Calculated properties

Task: estimate the r²SCAN result for the (100) surface of V5Pd [C2/m] (13.3 Å film).
Answer: surface energy 3.12 J m-2